Calculated properties

(10-14)-oriented NiCl2 surface, top Ni atom (originally bonded to 5 Cl) carrying 1 C2H5 (the surface has 1 Cl fewer), 1.44 nm² cell; r2SCAN+rVV10 (remark: another spin state is close in energy); Bader atomic charge of Ni: 0.99 e; net Bader charge of all ligands: -0.35 e; displacement of the Ni atom toward the vacuum: 0.05 Å; shortest bond length between the Ni atom and the surface: 2.35 Å; remaining surface coordination of the Ni atom, ligands excluded: 4